Computed values

hydrogen interstitial (H_i) in low-density amorphous InGaZnO4, density 5.24 g/cc, 168-atom sample no. 3 by HSE06 (relaxed in HSE06) (remark: a learned potential made the glass; the activation energy is too high, to judge by measurements) → effective long-range hopping barrier with the deepest site as energy zero, charge +1 1.27 eV
O-vacancy defect in an a-Ga-Zn-O film composition of Ga:Zn = 1:5 (atomic), 150-atom sample no. 4 by HSE06 (relaxed in HSE06) (remark: a learned potential made the glass; not checked against measurements) → effective long-range hopping barrier with the deepest site as energy zero, charge +2 1.49 eV
O-vacancy defect in an a-In-Zn-O film composition of In:Zn = 2:1 (atomic), 168-atom sample no. 7 by r²SCAN (remark: a learned potential made the glass; not checked against measurements; corrected for the glass's own relaxation) → effective long-range hopping barrier with the deepest site as energy zero, charge +2 1.07 eV
O-vacancy defect in an a-In-Zn-O film composition of In:Zn = 1:1 (atomic), 162-atom sample no. 2 by HSE06 (relaxed in HSE06) (remark: a learned potential made the glass; not checked against measurements) → effective long-range hopping barrier with the deepest site as energy zero, charge +2 1.27 eV
oxygen vacancy (V_O) in a-In2O3, 180-atom sample no. 5 by HSE06 (remark: a learned potential made the glass; not checked against measurements) → effective long-range hopping barrier with the deepest site as energy zero, charge +2 1.14 eV
H_i in a-In-Ga-Zn-O (In:Ga:Zn = 2:1:3), 162-atom sample no. 5 by r²SCAN (remark: a learned potential made the glass; the activation energy is too high, to judge by measurements) → effective long-range hopping barrier with the deepest site as energy zero, charge +1 1.49 eV
amorphous indium zinc oxide (In:Zn = 1:3 in atomic ratio) with interstitial hydrogen, mean over samples by HSE06 (relaxed in HSE06) (remark: a learned potential made the glass; the activation energy is too high, to judge by measurements) → effective long-range hopping barrier with the deepest site as energy zero, charge +1 1.40 eV
an O vacancy in amorphous In-Ga-Zn oxide (In:Ga:Zn = 10:1:1), 177-atom sample no. 6 by HSE06 (remark: a learned potential made the glass; not checked against measurements; corrected for the glass's own relaxation) → effective long-range hopping barrier with the deepest site as energy zero, charge +2 1.03 eV